First-principles data

## Zn7O12As2 in Imma
DFT-r2SCAN results
average QTAIM charge of Zn: 1.37 e
average QTAIM charge of As: 2.82 e
average QTAIM charge of O: -1.27 e

## Ca2ZnSi3 in Imm2
DFT-r2SCAN results
average QTAIM charge of Ca: 1.37 e
average QTAIM charge of Zn: -0.38 e
average QTAIM charge of Si: -0.79 e

## SrYPdSe3 in Cmcm
DFT-r2SCAN results
average QTAIM charge of Sr: 1.52 e
average QTAIM charge of Y: 1.93 e
average QTAIM charge of Pd: -0.15 e
average QTAIM charge of Se: -1.10 e

## Na(C2H5O2N)(NO3) in Cc
DFT-r2SCAN results
average QTAIM charge of Na: 0.91 e
average QTAIM charge of C: 1.02 e
average QTAIM charge of O: -0.88 e
average QTAIM charge of N: -0.15 e
average QTAIM charge of H: 0.35 e

## Pd2RuNb in Pmma
DFT-r2SCAN results
average QTAIM charge of Nb: 1.33 e
average QTAIM charge of Ru: -0.65 e
average QTAIM charge of Pd: -0.34 e

## VCs3O3Se in P2_1/m
r2SCAN+rVV10 results
average QTAIM charge of Cs: 0.83 e
average QTAIM charge of V: 2.06 e
average QTAIM charge of O: -1.13 e
average QTAIM charge of Se: -1.17 e

## In2AgPt9 in P4/mmm
DFT-r2SCAN results
average QTAIM charge of Pt: -0.30 e
average QTAIM charge of Ag: 0.34 e
average QTAIM charge of In: 1.17 e

## Ga7Cu2Y3 in R-3m
DFT-r2SCAN results
average QTAIM charge of Y: 1.49 e
average QTAIM charge of Cu: -0.45 e
average QTAIM charge of Ga: -0.51 e

## InZn2Pt9 in P4/mmm
DFT-r2SCAN results
average QTAIM charge of Pt: -0.31 e
average QTAIM charge of Zn: 0.81 e
average QTAIM charge of In: 1.15 e

## ZnNiMg2Ba in P4/mmm
DFT-r2SCAN results
average QTAIM charge of Ba: 0.99 e
average QTAIM charge of Mg: 1.15 e
average QTAIM charge of Ni: -2.86 e
average QTAIM charge of Zn: -0.43 e

## SeS2 in C2
r2SCAN+rVV10 results
average QTAIM charge of Se: 0.25 e
average QTAIM charge of S: -0.12 e

## La2Pt3Al4Ge in P-4m2
DFT-r2SCAN results
average QTAIM charge of La: 1.59 e
average QTAIM charge of Pt: -2.94 e
average QTAIM charge of Al: 1.73 e
average QTAIM charge of Ge: -1.29 e

## Zr6Fe2N in P21/c
DFT-r2SCAN results
average QTAIM charge of Zr: 1.03 e
average QTAIM charge of Fe: -2.14 e
average QTAIM charge of N: -1.92 e

## C15H21N2P in P-1
r2SCAN+rVV10 results
average QTAIM charge of C: -0.12 e
average QTAIM charge of H: 0.09 e
average QTAIM charge of P: 3.10 e
average QTAIM charge of N: -1.56 e

## CrBaCsCl6 in P312
r2SCAN+U+rVV10 results
average QTAIM charge of Cs: 0.89 e
average QTAIM charge of Ba: 1.62 e
average QTAIM charge of Cr: 1.68 e
average QTAIM charge of Cl: -0.70 e

## Pb2As2Po5 in P-3m1
r2SCAN+rVV10 results
average QTAIM charge of Pb: 0.53 e
average QTAIM charge of As: -0.01 e
average QTAIM charge of Po: -0.21 e

## VRh2Pt8 in C2/m
DFT-r2SCAN results
average QTAIM charge of V: 1.46 e
average QTAIM charge of Rh: 0.22 e
average QTAIM charge of Pt: -0.24 e

## PdPt2Bi in Imma
DFT-r2SCAN results
average QTAIM charge of Pd: -0.01 e
average QTAIM charge of Pt: -0.46 e
average QTAIM charge of Bi: 0.92 e

## RbMnC2O6 in P-1
r2SCAN+U results
average QTAIM charge of Rb: 0.90 e
average QTAIM charge of Mn: 1.93 e
average QTAIM charge of C: 2.37 e
average QTAIM charge of O: -1.26 e

## InSrIO6 in P-31c
DFT-r2SCAN results
average QTAIM charge of Sr: 1.72 e
average QTAIM charge of In: 2.00 e
average QTAIM charge of I: 3.63 e
average QTAIM charge of O: -1.23 e

## Ca2MnAsO6 in P21/m
r2SCAN+U results
average QTAIM charge of Ca: 1.61 e
average QTAIM charge of Mn: 1.85 e
average QTAIM charge of As: 2.84 e
average QTAIM charge of O: -1.32 e

## AuPtGe3 in C2/m
DFT-r2SCAN results
average QTAIM charge of Pt: -0.90 e
average QTAIM charge of Au: -0.54 e
average QTAIM charge of Ge: 0.48 e

## Rh6MgSb4 in P-6m2
DFT-r2SCAN results
average QTAIM charge of Mg: 1.62 e
average QTAIM charge of Rh: -0.49 e
average QTAIM charge of Sb: 0.34 e

## PbTl2Ca7N2 in Cmmm
DFT-r2SCAN results
average QTAIM charge of Ca: 1.35 e
average QTAIM charge of Tl: -1.46 e
average QTAIM charge of Pb: -2.37 e
average QTAIM charge of N: -2.07 e

## NdTe2 in P4/nmm
r2SCAN+rVV10 results
average QTAIM charge of Nd: 1.73 e
average QTAIM charge of Te: -0.86 e

## NH6B11O18 in C2/c
r2SCAN+rVV10 results
average QTAIM charge of N: -1.16 e
average QTAIM charge of H: 0.55 e
average QTAIM charge of B: 2.43 e
average QTAIM charge of O: -1.61 e

## Ni8SiP2 in Immm
DFT-r2SCAN results
average QTAIM charge of Ni: 0.03 e
average QTAIM charge of Si: 0.53 e
average QTAIM charge of P: -0.37 e

## Cs2InNpBr6 in Pmmn
r2SCAN+U results
average QTAIM charge of Cs: 0.89 e
average QTAIM charge of In: 0.76 e
average QTAIM charge of Np: 1.97 e
average QTAIM charge of Br: -0.75 e

## C10H10BrNO3S in P-1
r2SCAN+rVV10 results
average QTAIM charge of C: 0.14 e
average QTAIM charge of H: 0.09 e
average QTAIM charge of O: -1.31 e
average QTAIM charge of N: -1.39 e
average QTAIM charge of S: 3.12 e
average QTAIM charge of Br: -0.09 e

## Rb2CuMnBr6 in I4/mmm
r2SCAN+U+rVV10 results
average QTAIM charge of Rb: 0.87 e
average QTAIM charge of Cu: 0.82 e
average QTAIM charge of Mn: 1.36 e
average QTAIM charge of Br: -0.65 e

## Li2SnTeO6 in Pnn2
DFT-r2SCAN results
average QTAIM charge of Li: 0.91 e
average QTAIM charge of Sn: 2.59 e
average QTAIM charge of Te: 3.44 e
average QTAIM charge of O: -1.31 e

## VZrO4 in C2/m
r2SCAN+U results
average QTAIM charge of Zr: 2.68 e
average QTAIM charge of V: 2.21 e
average QTAIM charge of O: -1.22 e